Calculated properties

- In5Se5Br in Pmn2_1, No. 31: r2SCAN+rVV10 average Bader charge of In 0.98 e, average Bader charge of Se -0.85 e, average Bader charge of Br -0.67 e
- thallium nickel neptunium sulfide TlNiNpS3 in P2_1/m, No. 11: r²SCAN average Bader charge of Tl 0.67 e, average Bader charge of Ni 0.55 e, average Bader charge of Np 1.94 e, average Bader charge of S -1.05 e
- Na5AsS4Cl2 in Amm2: r2SCAN+rVV10 average Bader charge of Na 0.87 e, average Bader charge of As 1.24 e, average Bader charge of S -0.95 e, average Bader charge of Cl -0.89 e
- Pd-Ag-Zn compound Pd3AgZn in C2/m, No. 12: r²SCAN average Bader charge of Pd -0.22 e, average Bader charge of Ag 0.11 e, average Bader charge of Zn 0.53 e
- dashkovaite (magnesium formate dihydrate): r2SCAN+rVV10 average Bader charge of Mg 1.78 e, average Bader charge of H 0.46 e, average Bader charge of C 1.70 e, average Bader charge of O -1.32 e
- Ca2RhIrSn4 in Amm2: r²SCAN average Bader charge of Ca 1.38 e, average Bader charge of Rh -1.19 e, average Bader charge of Ir -1.56 e, average Bader charge of Sn 0.00 e
- magnesium cadmium telluride MgCdTe2 in P-4m2, No. 115: r2SCAN+rVV10 average Bader charge of Mg 1.60 e, average Bader charge of Cd 0.62 e, average Bader charge of Te -1.11 e
- Y8As4Se3 in C2/m: r2SCAN+rVV10 average Bader charge of Y 1.61 e, average Bader charge of As -1.99 e, average Bader charge of Se -1.63 e
- Sc5CS4 in I4/mmm: r²SCAN average Bader charge of Sc 1.67 e, average Bader charge of C -2.17 e, average Bader charge of S -1.55 e
- La3SiSb in Cmmm, No. 65: r2SCAN+rVV10 average Bader charge of La 1.16 e, average Bader charge of Si -1.83 e, average Bader charge of Sb -1.63 e
- NbVGaC in P63mc: r²SCAN average Bader charge of Nb 1.21 e, average Bader charge of V 1.25 e, average Bader charge of Ga -0.64 e, average Bader charge of C -1.82 e
- C18H20N4O8 in P-1, No. 2: r2SCAN+rVV10 average Bader charge of C 0.55 e, average Bader charge of H 0.28 e, average Bader charge of O -1.26 e, average Bader charge of N -1.36 e